NbV2Cr21 (space group C2/m) by r2SCAN -> mean distance from V to its 8 nearest neighbours 2.480 Å, mean distance from Nb to its 8 nearest neighbours 2.527 Å
ZrTa2Pt2Se10 (space group P3m1), Bi substituting for Pt (site 2 of 2), substitution level 1/6 by rVV10 -> density of states within about 0.4 eV of the Fermi level 0.399 states/eV per atom
La3In4Ge (space group I4/mcm), neutral Ge vacancy, supercell of 32 atoms by optPBE-vdW -> density of states within about 0.4 eV of the Fermi level 0.678 states/eV per atom
Ni2AuAgSn4 (space group C2/m), neutral Sn vacancy (next to 1 Ag, 2 Au and 3 Ni), supercell of 32 atoms by HSE06 -> density of states within about 0.4 eV of the Fermi level 0.402 states/eV per atom
Nb3Cu2 (space group I4/mmm) by PET-MAD-S 1.6 (machine-learned potential) -> volume 15.7 Å³/atom
demicheleite-(I) (BiSI) (space group Pnma), neutral Bi vacancy, 24-atom cell by r2SCAN+D3(BJ) -> mean outward shift of the defect site's first shell of neighbours -1.002 Å, largest shift of a host atom 2.252 Å
Ba3La2Y2O9 (space group R3) by mBEEF -> calculated band gap 3.96 eV
TaW2Mo (space group F-43m), (110) surface plane, slab thickness = 9.0 Å by PBEsol -> surface energy 3.31 J/m2
Cu2SnTe3 (space group Cm) by N12 -> calculated band gap 0.00 eV
TiTaNbC3 (space group P3m1), neutral C vacancy (site 3 of 6), 48-atom cell, μi = μi(pure element) by PBEsol -> formation energy 0.75 eV
Sc5Sb4Bi (space group Immm), neutral Sc vacancy (site 1 of 3), supercell of 30 atoms by r2SCAN -> mean outward shift of the defect site's first shell of neighbours -0.045 Å, largest shift of a host atom 0.127 Å
Sr3Ga2As4 (space group C2/c) by r2SCAN -> formation energy -1.06 eV/atom
CaCoAsO4F (space group C2/c), neutral Ca antisite on the Co site, supercell of 32 atoms by PBEsol -> calculated gap between filled and empty levels 0.302 eV
BaSiP2O8 (space group C2/m), Sn substituting for P, 1 in 8 by r2SCAN+D3(BJ) -> net spin moment of the cell 1 μB, largest spin moment on one atom 0.582 μB
HfZrPd4In2 (space group P-6m2), neutral Zr vacancy, 32-atom cell, μi = μi(pure element) by PBEsol -> formation energy 3.27 eV
La3Rh2CuIn3 (space group P-62m) by PET-OMAD-S (machine-learned potential) (remark: without LO-TO splitting) -> highest zone-center phonon 168 cm-1
Ga2Te3 (space group Cc) by r2SCAN -> volume 32.0 Å³/atom
CuAg3Mo2Te8 (space group F222) by SG4 (remark: doubtful: it includes the strain energy of another functional's geometry) -> formation energy 0.04 eV/atom
beta-yttrium disilicate (space group C2/m), Hf substituting for Y, substitution level 1/6 by r2SCAN -> calculated widest gap near the Fermi level 4.712 eV, calculated gap between filled and empty levels 0.404 eV
Fe3Ga2 (space group R-3m), (10-11) surface plane, slab thickness = 10.1 Å by HSE12 -> magnetic moment 1.69 μB/atom
Sc4RuCu2Zn (space group R-3m), neutral Sc vacancy (next to 4 Cu, 3 Ru, 6 Sc and 1 Zn), supercell of 32 atoms by r2SCAN -> mean outward shift of the defect site's first shell of neighbours -0.022 Å, largest shift of a host atom 0.208 Å
zinc-blende gallium nitride, Cu substituting for Ga, substitution level 1/16 by TASK -> net spin moment of the cell 2 μB, largest spin moment on one atom 0.716 μB
B2 iron monosilicide, Hf substituting for Fe, substitution level 1/16 by r2SCAN -> density of states within about 0.4 eV of the Fermi level 0.378 states/eV per atom, spin polarisation near the Fermi level 29.72 %, net spin moment of the cell 2.768 μB, largest spin moment on one atom 0.421 μB
Cd2Zn5S6Te (space group R3m), neutral Zn vacancy (site 2 of 5), supercell of 42 atoms by r2SCAN+D4 (remark: doubtful: the moment doesn't fit the electron count, so bands are partly filled on this k-mesh) -> net spin moment of the cell 1 μB, largest spin moment on one atom 0.252 μB